Compound  Space group  System  Theory  Remark  Result
gas-phase reaction Pt(dmp)2 → Pt(dmp) + dmp  -  dmp: 3-dimethylaminopropyl  a collision-limit estimate on ωB97M(2)//PBE0-D3(BJ)  not checked against measurements  common logarithm of an upper bound on the high-pressure-limit rate constant in s⁻¹ at 200 °C -26.3; common logarithm of an upper bound on the high-pressure-limit rate constant in s⁻¹ at 300 °C -17.7; common logarithm of an upper bound on the high-pressure-limit rate constant in s⁻¹ at 400 °C -11.6
pair of neutral O and Si atoms in vacuum  -  lowest electronic state found, spin-unrestricted  scalar-relativistic r2SCAN  -  ⟨S^2⟩ at 0.8 Å separation 0.00; ⟨S^2⟩ at 0.9 Å separation 0.00; ⟨S^2⟩ at 1 Å separation 0.00; ⟨S^2⟩ at 1.1 Å separation 0.00; ⟨S^2⟩ at 1.2 Å separation 0.00; ⟨S^2⟩ at 1.3 Å separation 0.00
polar Pca2₁ phase of HfO<sub>2</sub> with 6.25 cat.% Y and compensating vacancies on 1.56% of O sites  -  stress-free, one quasi-random Hf30Y2O63 cell, uniform polarization reversal with oxygen crossing the cation planes, through Pbcm  LDA  not checked against measurements  transition-state energy for polarization switching, relative to the initial polar state 162.3 meV per formula unit; energy of the switched state relative to the initial state, with the dopant sites unchanged 2.8 meV per formula unit; P<sub>s</sub> along c (ΔP/2) 67.0 μC/cm2
the gas-phase dissociation RuCl2(CO)3 → RuCl2(CO)2 + CO  -  -  ωB97M-V//ωB97X-D3(BJ)  not checked against measurements  BDE(0 K) 1.24 eV
zinc-blende silicon carbide  -  Fe dopant on a C site, neutral, Fe relaxed off the site, like an interstitial beside a vacancy  r2SCAN  -  on-site spring constant k<sub>min</sub> of iron in the most compliant direction 13.1 eV/Å²; intermediate principal value of the onsite force-constant tensor Φ<sub>ii</sub> of the iron atom 28.0 eV/Å²; Fe self-force constant along the stiffest principal axis 28.0 eV/Å²
the reaction N(CH3)2* + N2H4* → HN(CH3)2* + NH2NH* on N/Ti-terminated TiN(100)  -  -  optB88-vdW//rev-vdW-DF2  not checked against measurements  Δ<sub>r</sub>E for separately adsorbed species -0.27 eV
AlN:Zn,Si (8.33 and 8.33 cat%, respectively), layered hexagonal structure with the layers fixed flat  -  stress-free, one quasi-random Al40Zn4Si4N48 cell  r2SCAN+rVV10  -  mean atomic charge of Al from Bader analysis 2.53 e; mean atomic charge of Zn from Bader analysis 1.16 e; mean atomic charge of Si from Bader analysis 3.16 e; mean atomic charge of N from Bader analysis -2.46 e
the gas-phase dissociation PdCl2(PMe3)⁻ → PdCl2⁻ + PMe3  -  -  ωB97M-V//ωB97X-D3(BJ)  not checked against measurements; far from the other functionals  D(0 K) 0.87 eV
Al(CH<sub>2</sub>CHCH<sub>2</sub>)(C<sub>2</sub>H<sub>5</sub>)* → Al(C<sub>2</sub>H<sub>5</sub>)* + CH<sub>2</sub>CHCH<sub>2</sub>* on Al/Co-terminated CoAl(110)  -  -  harmonic transition-state theory on optB88-vdW//rev-vdW-DF2  the same calculation in rev-vdW-DF2 missed its lab check on barriers  log10 of the forward rate constant in s⁻¹ at 200 °C 10.9; log10 of the forward rate constant in s⁻¹ at 300 °C 11.2; log10 of the forward rate constant in s⁻¹ at 400 °C 11.5; log10 of the reverse rate constant in s⁻¹ at 300 °C, per site at unit coverages 8.4
gaseous GeEt3Cl  -  name: chlorotriethylgermane  ωB97M-V without VV10//ωB97X-D3(BJ)  not checked against measurements  rotationally averaged electronic polarisability in the static limit 17.7 Å^3
Li2RhAl  F-43m  r2SCAN structure  r2SCAN + Boltzmann transport with a constant mean free path  not checked against measurements  relative resistivity change in a transverse magnetic field (orbital effect, averaged over three axes, B times mean free path of 100 T nm) 0.66 %; relative resistivity change in a transverse magnetic field (orbital effect, averaged over three axes, B times mean free path of 1000 T nm) 22 %; orbital Δρ/ρ (B ∥ I, three-axis average, Bℓ = 100 T nm) 0.22 %; orbital Δρ/ρ (B ∥ I, three-axis average, Bℓ = 1000 T nm) 5.2 %
wurtzite Al<sub>0.75</sub>Sc<sub>0.25</sub>N doped with 4.17% B on the cation sites  -  stress-free, one quasi-random Al34Sc12B2N48 cell  PBEsol  the same calculation in r2SCAN+rVV10 missed its lab check  thickness coupling coefficient kt² 17.6 %